First-principles data

WMo8Pt3 (P2/m), neutral Pt vacancy (next to 10 Mo and 2 W), 24-atom cell by r2SCAN meta-GGA → average outward relaxation of the first-neighbor shell around the defect -0.047 angstrom, maximum atomic displacement in the host lattice 0.090 angstrom
BaNiCu2 (R-3m), (11-20)-oriented surface, slab thickness = 8.3 Å by r2SCAN meta-GGA → specific surface energy 0.96 J/m^2
MoCo3 (Pmmn), (100)-oriented surface, slab thickness = 8.0 Å by r2SCAN meta-GGA (remark: doubtful) → density of states within about 0.2 eV of the Fermi energy 0.843 states/eV per atom, spin polarisation of the electronic states near the Fermi level -15.43 %, highest spin magnetic moment among all atomic sites 1.521 μB
MgZn2-type TiZn2, Ga substitutional on Zn (12-fold site), substitution level 1/24 by BLYP → density of states within about 0.4 eV of the Fermi energy 0.743 states/eV per atom, spin polarisation of the electronic states near the Fermi level -14.79 %, highest spin magnetic moment among all atomic sites 1.004 μB
AgCuAl2Se4 (Amm2) by B1WC → calculated band gap E_g 1.76 eV
Ta3Cr (P4/mmm) by PET-OMat-S (machine-learned potential) → V/N 16.6 Å³/atom
HfZr3C4 (R-3m) by HSE06 hybrid DFT → density of states within about 0.4 eV of the Fermi energy 0.108 states/eV per atom
Nb6GaGe (Pm-3) by HSE06 hybrid DFT (remark: doubtful: it includes the strain energy of another functional's geometry) → mixing energy relative to Nb3Ge and Nb3Ga in the Pm-3n structure 5.134 meV/atom
IrRh2Co4 (C2/m) by MACE-MPA-0 (machine-learned potential) → V/N 12.6 Å³/atom
Au3CuIn (Pmmn) by DFT (PBEsol) → E_f -0.06 eV atom⁻¹
YSeF (yttrium fluoroselenide) (Pnma), neutral interstitial H atom, supercell size: 24 atoms by DFT (PBEsol) → maximum atomic displacement in the host lattice 0.243 angstrom
Mn2Ga2Ge (P-3m1), (10-10)-oriented surface, slab thickness = 3.5 Å by r2SCAN meta-GGA → net magnetization 1.53 μB per atom